{"compound": "MnPTe3", "system": "2D slab", "method": "HSEsol", "max. atomic spin moment ms [Bohr magnetons]": 1.274}
{"compound": "CdHgZn2S4", "space_group": "P3m1, no. 156", "system": "P3m1 site ordering, fraction of unlike pairs = 30%", "method": "Stillinger-Weber (force field)", "isotropic shear modulus μ (Hill approximation) [GPa]": 32.37, "Hill Young's modulus EH [GPa]": 85.85, "elastic stiffness constant C11 [GPa]": 133.7, "elastic stiffness constant C12 [GPa]": 59.45, "elastic stiffness constant C13 [GPa]": 55.90, "elastic stiffness constant C33 [GPa]": 130.8}
{"compound": "Cs2MnSe2", "space_group": "Ibam, no. 72", "system": "at the lattice parameters of Cs2MnTe2", "method": "r²SCAN", "remark": "doubtful", "directionally averaged hole effective mass (harmonic mean) [mₑ]": 1.935}
{"compound": "GaAl2P3", "space_group": "P3m1, no. 156", "method": "PBEsol+D3", "volume per atom [Å³ per atom]": 20.3}
{"compound": "Y2Te3", "system": "2D slab", "method": "vdW-DF-cx", "ionization energy [eV]": 5.91}
{"compound": "SnSi4", "space_group": "R3m, no. 160", "method": "GFN1-xTB (tight binding)", "volume per atom [Å³ per atom]": 23.7}
{"compound": "Sr2HfSnO6", "space_group": "C2/m, no. 12", "system": "12 GPa", "method": "mBJ", "remark": "doubtful", "directionally averaged hole effective mass (harmonic mean) [mₑ]": 2.381}
{"compound": "Au2PbSnO4", "space_group": "P-3m1", "system": "at 10 GPa", "method": "GGA-PBE", "remark": "doubtful", "unit-cell parameter a [Å]": 3.392, "lattice parameter c [Å]": 12.69, "avg. NN distance rNN [Å]": 2.073, "shortest Au–neighbor distance in the first coordination shell [Å]": 1.978, "longest center-to-vertex distance in the Au coordination polyhedron [Å]": 2.059}
{"compound": "TaCrH", "space_group": "Amm2", "method": "GGA-PBEsol", "mass density [g/cm³]": 12.45, "avg. NN distance rNN [Å]": 1.867, "unit-cell parameter a [Å]": 4.199, "b-axis lattice constant [Å]": 3.221, "lattice parameter c [Å]": 4.615, "average nearest-neighbor distance at the 3-coordinate Cr site [Å]": 1.716}
{"compound": "HfTiO4", "space_group": "P-4m2, no. 115", "method": "GGA-PBE", "calculated band gap Eg [eV]": 2.37, "measured": "HfTiO4 (orthorhombic, Pbcn): optical gap = 3.42 eV (film, as deposited, indirect allowed transition, XPS Hf:Ti 0.48:0.52, optical absorption)"}
{"compound": "In2GaP3", "space_group": "Imm2, no. 44", "method": "PET-MAD-S 1.6 (machine-learned potential)", "volume per atom [Å³ per atom]": 23.8}
{"compound": "HgZnSe2", "space_group": "R-3m, no. 166", "method": "GGA-PBE", "mass density [g/cm³]": 8.033, "avg. NN distance rNN [Å]": 2.749, "unit-cell parameter a [Å]": 3.942, "lattice parameter c [Å]": 19.53, "average nearest-neighbor distance at the 6-coordinate Hg site [Å]": 2.909}